DFT results

1. 3C-SiC, Fe replacing Si: DFT-HSE06 distance from the Fe atom to its nearest neighbour, C (charge +2) 1.89 Å, displacement of the Fe atom from the lattice site (charge +2) 0.01 Å, distance from the Fe atom to its nearest neighbour, C (charge +1) 1.93 Å, displacement of the Fe atom from the lattice site (charge +1) 0.01 Å, distance from the Fe atom to its nearest neighbour, C (charge 0) 1.97 Å, displacement of the Fe atom from the lattice site (charge 0) 0.01 Å